Calculated properties

According to MACE-MPA-0 (machine-learned potential), Cu$_{2}$Nb (P6/mmm, no. 191) has an E$_{form}$ of 0.03 eV/atom. According to r2SCAN, ordered ZnTe$_{0.25}$S$_{0.25}$Se$_{0.5}$ (Cm, no. 8) (uniaxial strain ε = -1.2% along [010]) has a unit cell dimension a of 13.27 angstrom, a b lattice parameter of 7.969 angstrom, a cell length c of 9.645 angstrom, a mass per unit volume of 5.190 g cm⁻³, a nearest-neighbor distance averaged over all atoms of 2.411 angstrom and a shortest bond length from Se to its first coordination sphere of 2.423 angstrom. According to HSE06, PbSr$_{5}$Te$_{6}$ (P-31m, no. 162) has an E$_{form}$ of -1.64 eV/atom. At the r2SCAN level, Pb$_{2}$S$_{2}$SeZn (Cmc2$_{1}$, no. 36) ((001) plane strained biaxially by -1.5%) shows a unit cell dimension a of 11.85 angstrom, a b lattice parameter of 9.090 angstrom, a cell length c of 6.336 angstrom, a mass per unit volume of 6.065 g cm⁻³, a nearest-neighbor distance averaged over all atoms of 2.460 angstrom and a shortest bond length from Pb to its first coordination sphere of 2.658 angstrom. According to HISS+SOC, ordered Zr$_{1.5}$Ti$_{0.5}$CIn (P3m1, no. 156) has a computed bandgap energy of 0.00 eV. At the PBEsol+D3 level, ordered Mg$_{0.5}$Zn$_{0.5}$O (R-3m, no. 166) shows a mean atomic volume of 9.4 Å³ per atom. At the r2SCAN level, Pb$_{2}$SnO$_{4}$ (lead-tin yellow type I) (Pnma, no. 62) shows a computed bandgap energy of 2.57 eV. According to PBEsol, ordered Mg$_{0.25}$Cd$_{0.75}$S$_{0.25}$Se$_{0.75}$ (P3m1, no. 156) ((0001) plane strained biaxially by -4.5%) has a mean atomic volume of 25.3 Å³ per atom.